First-principles data

the a-MgO/SiGe heterojunction was studied in r2SCAN with hybrid band edges (remark: a learned potential made the glass; this method failed its lab check), where its conduction band offset (CBO, barrier for electrons) equals 1.804 eV and its valence band offset (VBO, barrier for holes) equals 2.976 eV.

Within r2SCAN+rVV10 with HSE06 band edges, the Fd3̄m MgCu₂(110)/I4̄2d AgAlTe₂(101) interface (remark: this method failed a lab check: a barrier's change between two metals on one substrate) is found to have an n-SBH of 0.86 eV and a p-SBH of 1.11 eV.

Within r2SCAN+rVV10 with HSE06 band edges, the Pm3̄m ScAl₃(110)/R3̄m CuRhO₂(011̄2) interface (remark: this method failed a lab check: a barrier's change between two metals on one substrate) is found to have an n-SBH of 1.21 eV and a p-SBH of 1.08 eV.

the a-Y₀.₇Ba₀.₃O₁.₃₅/GaN heterojunction was studied in r2SCAN with hybrid band edges (remark: a learned potential made the glass; this method failed a lab check: barrier for electrons), where its conduction band offset (CBO, barrier for electrons) equals 1.398 eV.